(10-11) FeRh4Si2 surface (space group R-3m), 3.5 Å slab by HSE06 → work function 4.5 eV
LaPd2Au (space group Pmma), (001) surface, 20.5 Å film by HISS → work function 3.9 eV
Ti4NiZn (space group P4/mmm), (110) surface, 4.2 Å film by r2SCAN+rVV10 → work function 4.1 eV
(110) PdAu2Sn2Sb2 surface (space group C2/m), 11.8 Å slab by r2SCAN+SOC → work function 4.5 eV